First-principles data

PBEsol on rescaled r2SCAN geometries gives an unsupported (111) film with a thickness of 1.85 nm, made of AlSc (Pm3̄m, no. 221) (conduction along [12̄1] at 300 K, 19 layers of atoms, each face ending in aluminum) (remark: not checked against measurements) a ballistic conductance per width (Fermi level shifted by -0.2 eV) of 6.32 G₀/nm, a ballistic conductance per width (Fermi level shifted by -0.1 eV) of 6.35 G₀/nm, a ballistic conductance per width (Fermi level shifted by +0.1 eV) of 4.70 G₀/nm and a ballistic conductance per width (Fermi level shifted by +0.2 eV) of 5.82 G₀/nm.
PBEsol on rescaled r2SCAN geometries gives an unsupported (110) film with a thickness of 2.2 nm, made of Al₃Os₂ (I4/mmm, no. 139) (at 300 K, for charge transport in the [11̄1̄] direction in a slab of 10 atomic planes) (remark: not checked against measurements) a ballistic conductance per width (Fermi level shifted by -0.2 eV) of 11.4 G₀/nm, a ballistic conductance per width (Fermi level shifted by -0.1 eV) of 9.97 G₀/nm, a ballistic conductance per width (Fermi level shifted by +0.1 eV) of 7.69 G₀/nm and a ballistic conductance per width (Fermi level shifted by +0.2 eV) of 7.02 G₀/nm.